PET-OMat-S (machine-learned potential) gives monoclinic ordered In0.4Ga0.2Al0.4P (Cm, No. 8) (-2% biaxial strain in the (010) plane) a strain energy E_s of 8.306 meV/atom and an average in-plane stress (σ_xx + σ_yy)/2 (tensile > 0) of -2.982 GPa.

MACE-MPA-0 (machine-learned potential) predicts that rhombohedral ordered MgIn0.5Ga1.5O4 (R-3m, No. 166) (-1.6% biaxial strain in the (0001) plane) has a strain energy E_s of 5.852 meV/atom and an average in-plane stress (σ_xx + σ_yy)/2 (tensile > 0) of -5.250 GPa.

DFT-r2SCAN gives tetragonal ordered Ga0.5Al0.5Bi (P-4m2, No. 115) (+4.5% shear strain between [100] and [001]) a strain energy E_s of 6.349 meV/atom and a τ of 1.421 GPa.

DFT-PBEsol predicts that hexagonal Ta5N6 (P6_3/mcm, No. 193) (+1% biaxial strain in the (0001) plane) has a strain energy E_s of 4.125 meV/atom and an average in-plane stress (σ_xx + σ_yy)/2 (tensile > 0) of 6.064 GPa.

PET-OMAD-S (machine-learned potential) predicts that orthorhombic Sn2Si3CGe4 (Imm2, No. 44) (+1% biaxial strain in the (001) plane) has a strain energy E_s of 1.482 meV/atom and an average in-plane stress (σ_xx + σ_yy)/2 (tensile > 0) of 1.105 GPa.

PBE+D3(BJ) gives trigonal ordered Cd0.5Hg0.5S0.5Te0.5 (P3m1, No. 156) (+1% uniaxial strain along [0001], other dimensions held) a strain energy E_s of 0.741 meV/atom and a uniaxial stress (+ tensile, − compressive) of 0.785 GPa.

DFT-PBEsol gives tetragonal lithium zinc thiophosphate (I-4, No. 82) (-1.5% biaxial strain in the (001) plane) a strain energy E_s of 0.981 meV/atom and an average in-plane stress (σ_xx + σ_yy)/2 (tensile > 0) of -0.451 GPa.

MACE-MPA-0 (machine-learned potential) gives TiAl2 (Cmmm) (+3.6% shear strain between [010] and [100]) a strain energy E_s of 6.057 meV/atom and a τ of 3.420 GPa.

rev-vdW-DF2 gives hexagonal Ge2Sb2Te5 (P-3m1) (+2% uniaxial strain along [1-100]) a strain energy E_s of 2.324 meV/atom and a uniaxial stress (+ tensile, − compressive) of 1.216 GPa.

SevenNet-0 (machine-learned potential) gives FeOsBi2I2 (P2/m) (+1.5% biaxial strain in the (100) plane) a strain energy E_s of 1.264 meV/atom and an average in-plane stress (σ_xx + σ_yy)/2 (tensile > 0) of 0.519 GPa.

DFT-PBEsol predicts that tetragonal Cs2PbSnI6 (P4/m, No. 83) (-3.6% biaxial strain in the (001) plane, other dimensions held) has a strain energy E_s of 16.56 meV/atom and an average in-plane stress (σ_xx + σ_yy)/2 (tensile > 0) of -1.746 GPa.

MACE-MPA-0 (machine-learned potential) gives hexagonal diplatinum silicide (+3% uniaxial strain along [1-100], other dimensions held) a strain energy E_s of 7.211 meV/atom and a uniaxial stress (+ tensile, − compressive) of 6.853 GPa.

PET-MAD-S 1.6 (machine-learned potential) gives B2 PdIn (+3% biaxial strain in the (001) plane, other dimensions held) a strain energy E_s of 21.68 meV/atom and an average in-plane stress (σ_xx + σ_yy)/2 (tensile > 0) of 6.246 GPa.

MACE-MPA-0+D3(BJ) (machine-learned potential) predicts that wurtzite aluminum arsenide (+3% biaxial strain in the (0001) plane, other dimensions held) has a strain energy E_s of 25.23 meV/atom and an average in-plane stress (σ_xx + σ_yy)/2 (tensile > 0) of 5.502 GPa.

SevenNet-0 (machine-learned potential) gives orthorhombic TiNbMo2 (Imm2, No. 44) (-0.75% biaxial strain in the (001) plane) a strain energy E_s of 1.044 meV/atom and an average in-plane stress (σ_xx + σ_yy)/2 (tensile > 0) of -1.345 GPa.

DFT-PBE gives trigonal ordered Mg0.5Cd0.5S0.5Se0.5 (P3m1, No. 156) (+2.4% biaxial strain in the (10-10) plane) a strain energy E_s of 6.484 meV/atom and an average in-plane stress (σ_xx + σ_yy)/2 (tensile > 0) of 1.725 GPa.